Calculated properties

According to r²SCAN, the (101) surface of Ta4NiP [P4/mcc] (7.6-Å-thick slab) has a surface formation energy of 2.65 J m⁻².
At the HSE level, the (110) surface of La2Ni [C2/m] (14.0-Å-thick slab) (remark: doubtful: it includes the strain energy of another functional's geometry) shows a surface formation energy of 0.79 J m⁻².